Calculated properties

formula; case; theory; remark; mean electrostatic potential at layer 2's atoms minus layer 1's (from the bottom) [mV]; mean electrostatic potential at layer 3's atoms minus layer 2's (from the bottom) [mV]; mean electrostatic potential at layer 4's atoms minus layer 3's (from the bottom) [mV]
4-layer GaSe stack with AbbA BaaB AbbA BaaB stacking; stacking listed bottom to top, anions in uppercase; rev-vdW-DF2 with spin-orbit coupling; not checked against measurements; 12.1; 0.0; -12.1